Simulation summary

* α-cristobalite SiO2(101) terminated by 4.9 non-geminal single silanol groups per nm², reaction O-H* + BBr3 → O-BBr2* + HBr (first ligand exchange), A = 1.63 nm² per surface cell: HSE06-D3(BJ)//r²SCAN+rVV10 (remark: r2SCAN+rVV10 missed its lab check on barriers) activation energy from the adsorbed state 0.36 eV, transition-state energy relative to the separated reactants -0.56 eV, reverse barrier from the adsorbed products 0.68 eV, maximum uphill energy along the full pathway through desorption, from any state to any later one 0.45 eV
* gaseous GaCl2(NH3)⁺, singlet, cation of: amminedichlorogallium: ωB97X-D3(BJ) E_ZPE 1.149 eV, max. harmonic vib. freq. 3539 cm-1
* pristine RuAl (110) facet, surface Al atom (bonded to 6 Ru and 4 Al, and to Ta of the adsorbate; 0.1 Å below the adsorbate-free surface's top heavy atom; one of 2 alike) beside intact adsorbed Ta(NMe2)5, adsorbed at an areal density of 1.00/nm²: r²SCAN ΔSCF on r²SCAN+rVV10 geometries (remark: its lab check passed, but had no case like this; at best metastable, as a reacted form is lower) binding energy offset of the aluminum 2p3/2 photoemission peak from the substrate's own peak 0.07 eV, initial-state term of ΔEB(Al 2p3/2) relative to the substrate line 0.25 eV, relaxation contribution to the Al 2p3/2 chemical shift with respect to the substrate peak -0.18 eV
* hydroxylated α-Al2O3(0001), with 15.3 bridging OH per nm², Cl atom (in Cl3Zr; bonded to Zr; accepting an H bond from O; Cl-Zr 2.46 Å) of the adsorbed product of the step O-H* + ZrCl4 → O-ZrCl3* + HCl, coverage 0.73 per nm²: HSE06 ΔSCF on r²SCAN+rVV10 geometries (remark: not checked against measurements; the product may have lower forms) ΔEB(Cl 2p3/2) relative to Zr-bonded Cl in ZrCl4 gas -3.64 eV
* Rh 5-mer on monolayer hexagonal BN, lowest-energy flat-lying configuration: r²SCAN+rVV10 shortest Rh-Rh distance in the cluster 2.56 Å, shortest bond length to surface N 2.15 Å, Bader charge transfer from the cluster to the support (positive when the cluster loses electrons) 0.21 e, Hirshfeld-partitioned net spin moment on the supported cluster 6.6 μB, metal–support adhesion energy of the whole cluster, with the free cluster held in its adsorbed shape (positive if bound) 2.37 eV
* SiSiSi adsorbed on Rh(211): rev-vdW-DF2 (remark: an adsorbate's atoms are at most weakly bonded to each other) shortest adsorbate-to-substrate Si–Rh bond distance 2.34 Å, d(Si–Si) in the adsorbate 2.84 Å
* H⁺ dissociation from aqueous [Ge(C2O4)(OH)3(H2O)]⁻ to form [Ge(C2O4)(OH)4]²⁻, ligand, in any protonation state: oxalate: ωB97M-V/SMD//B3LYP-D4 with 12 explicit outer waters plus a DLPNO-CCSD(T) correction found without them (remark: the same calculation in ωB97M-V/SMD missed its lab check; the method's mean absolute error on like measurements is 1.9 log units) acid ionization constant (pK_a) at 25 °C 7.2
* InGaZnO4 (amorphous, low density, 5.24 g/cm³), In atom (bonded to 4 O at 2.04 to 2.12 Å), sample 1, generated by quenching, no defect introduced: r²SCAN with semicore states (remark: such values missed their lab check, which had only other elements; a learned potential made the glass) ¹¹⁵In quadrupole coupling C_Q (eQV_zz/h) -236 MHz
* an isolated pair of neutral Cu and Pd atoms, lowest electronic state found: scalar-relativistic r²SCAN gap from the lowest to the next electron configuration found with the atoms 0.4 Å apart 0.72 eV, gap from the lowest to the next electron configuration found with the atoms 0.45 Å apart 0.06 eV, gap from the lowest to the next electron configuration found with the atoms 1.1 Å apart 0.95 eV, gap from the lowest to the next electron configuration found with the atoms 1.5 Å apart 0.93 eV, gap from the lowest to the next electron configuration found with the atoms 1.6 Å apart 0.71 eV, gap from the lowest to the next electron configuration found with the atoms 1.8 Å apart 0.46 eV
* C2H6 on the clean bixbyite Y2O3(111) surface, coverage 0.52 × 10¹⁴ cm⁻², molecular state: rev-vdW-DF2//r²SCAN+rVV10 adsorption energy E_ads (negative = exothermic) -0.39 eV
* non-crystalline In–Ga–Zn oxide with [In]:[Ga]:[Zn] = 1:2:1, Ga atom (bonded to 4 O; 2.52 Å from the defect) at interstitial H (charge -1; as a hydroxyl; nearest metals Zn at 2.4 Å, Ga at 2.5 Å, Zn at 2.6 Å, Ga at 2.7 Å and Zn at 2.7 Å): HSE06 on r²SCAN geometries (remark: such values missed their lab check; a learned potential made the glass; it may ionize in a larger cell; metals trap two of the electrons, and in HSE06 such forms are almost never as stable as charge +1) gallium-71 quadrupolar coupling C_Q 21.5 MHz
* bare tungsten(110), H2O adsorbed on a full inhibitor layer of benzaldehyde (bound by benzaldehyde → C7H5O* + ½ H2; 2.0 per nm²), A = 1.48 nm² per cell: optB88-vdW//r²SCAN+rVV10 (remark: r2SCAN+rVV10 missed its lab check on layers' densities and losses; includes a rearrangement of the surface) energy of molecular adsorption, with negative values meaning bound -0.33 eV
* dissociative electron capture by gaseous HCO to give CH⁻ and atomic oxygen: B2GP-PLYP-D3(BJ)//ωB97X-D3(BJ) (remark: not checked against measurements) 0 K thermochemical limit for the reaction 7.06 eV
* SO2 adsorbed on Ru(0001), with a full layer of H in fcc hollows, coverage 0.99 per nm², intact: vdW-DF2 (remark: a bond of the surface opens) shortest S(adsorbate)-Ru(surface) bond length 2.41 Å
* one Mn atom on free-standing monolayer h-BN with a single B vacancy, at 2% biaxial tension: r²SCAN+rVV10 (remark: not checked against measurements) penetration barrier through the sheet from the landing site 0.47 eV
* m-ZrO2 (111) slab in vacuum (P21/c, 5 cation layers), after adsorption of 3 HCl per 49 Å² on each of the two surfaces: one-shot HSE06 on r²SCAN+rVV10 orbitals and geometries (remark: not checked against measurements; sensitive to the arrangement of H; the k-mesh can miss a band edge) electron affinity from the bulk CBM, averaged over both surfaces 3.76 eV
* diamond-cubic Ge (Fd-3m), Mg on Ge's site, charge -2, no free-carrier scattering: PBEsol (partly with r²SCAN force constants) + T-matrix and Boltzmann transport (remark: the same calculation in r2SCAN missed its lab check on dopants that give free carriers; the host's gap nearly or wholly closes in this functional; sensitive to a small gap between the defect's levels) defect concentration giving ΔκL/κL,0 = −10% at room temperature 6.6e+18 per cm³, defect concentration giving ΔκL/κL,0 = −50% at room temperature 1.5e+20 per cm³
* 3C-SiC (space group F-43m) with 0.926% of the Si atoms replaced by P (4.5×10²⁰ cm⁻³), periodic neutral impurities, r2SCAN lattice of the undoped host, spin-orbit coupling neglected: LAK on r²SCAN geometries (remark: not checked against measurements) EF − EC 0.290 eV
* gas-phase reaction SiH3(SiCl3) → SiH3 + SiCl3: PBE0-D3(BJ) ΔH_diss(298 K) of the bond 312.6 kJ mol⁻¹, reaction entropy at a temperature of 298 K and a pressure of 1 bar 164 J/(mol K)
* isolated Y atom on defective free-standing ML 1T-PtS2 (one V_S, upper S sublayer): RPBE on r²SCAN+rVV10 geometries (remark: not checked against measurements; a trap on the path costs more to leave; from below, a trap on the path costs more to leave) ΔE‡ for downward passage through the sheet, relative to the landing site on the upper face 1.28 eV, through-layer migration barrier for an atom landing on the lower face, relative to its landing site 0.93 eV
* gas-phase reaction SiCl3(CH2CH2CH3) + Si(OCH3)(OSiH3)3 → SiCl2(OCH3)(CH2CH2CH3) + SiCl(OSiH3)3, second reactant: a molecular model of a methoxy group; surface modeled: silica: PW6B95-D3(BJ)//ωB97X-D3(BJ) (remark: not checked against measurements) enthalpy of reaction at 298 K -5.3 kJ mol⁻¹
* Ti(C2H5)Cl3/γ-TiAl(110) (Al-terminated): rev-vdW-DF2 d(C–C) in the adsorbate 1.54 Å, longest Ti-Cl bond length in the adsorbate 2.48 Å
* the gas-phase reaction N2H4 → NH2NH + H: a collision-limit estimate on r²SCAN-D4//PBE0-D3(BJ) with Lindemann falloff (remark: not checked against measurements) log10 of the upper-bound first-order rate constant (s⁻¹) at 300 °C under 100 Pa of N2 -15.1
* gas-phase reaction AsH2(iPr) → AsH2 + iPr: ωB97M(2)//PBE0-D3(BJ) ΔH_diss(298 K) of the bond 252.9 kJ mol⁻¹
* elemental silicon-I, As substitutional complexed with a N interstitial defect, charge +1, spin 1/2, about C1 symmetry, nucleus: Si with 4 Si at 2.36 to 2.45 Å, 5.67 Å from the atom with the most spin: DD-PBE0 on HSE06 geometries (remark: this charge is never the stable one) N↑ − N↓ in the atom's Voronoi cell 0.061 electrons
* gas-phase dissociation AlMe2(OCH2CF3) → AlMe(OCH2CF3) + CH3: ωB97M-V//ωB97X-D3(BJ) (remark: not checked against measurements) bond dissociation energy (BDE) at 0 K 3.67 eV
* Mn substituting for Ni at the (101) twin boundary in MnP-type NiSi, one solute atom per 1.01 nm²: RPBE (remark: not checked against measurements; the fracture surfaces are metastable) effect of solute on work of separation, per solute atom, Rice-Wang (positive = cohesion-enhancing, negative = embrittling), without solute rearrangement to other surface sites -0.48 eV
* orthorhombic Pca2_1 Hf0.5Zr0.5O2 with La and Sc on 3.12% and 3.12% of the cation sites and compensating V_O on 1.56% of the O sites, zero pressure, single Hf15Zr15LaScO63 SQS realization, lowest switching path found with all atoms free to move independently, 32 f.u.: r2SCAN meta-GGA (remark: not checked against measurements) switching barrier Eb 38.4 meV per formula unit
* monoclinic gallium sesquioxide, Ta interstitial defect: r²SCAN with HSE06 band edges (remark: a lower state may be missing; an unsure finite-size correction; such peaks were too low in GaN) vertical emission energy for radiative hole capture by the +3 state 1.01 eV
* gallium monoarsenide (No. 216), coherent twin interface on the (111) plane, rotational twin, 2% biaxial compressive strain in-plane, periodic images 36 Å apart: HSE06 on r²SCAN geometries (remark: not checked against measurements; a shift away from the gap comes only from the repetition) computed decrease in band gap 0.006 eV, ΔE_VBM (E_VBM minus that of the perfect crystal) 0.012 eV, E_CBM − E_CBM(perfect crystal) 0.006 eV
* zinc-blende ZnTe, H interstitial defect: r²SCAN+rVV10 with HSE06 band edges (remark: spin-orbit coupling matters here, and is left out) trap level Et − Ev (1-/1+) 1.04 eV, trap depth Ec − Et (1-/1+) 1.29 eV
* the gas-phase dissociation ReO2F → ReO2 + F: B2GP-PLYP-D3(BJ)//ωB97X-D3(BJ) (remark: not checked against measurements) bond dissociation energy (BDE) at 0 K 6.14 eV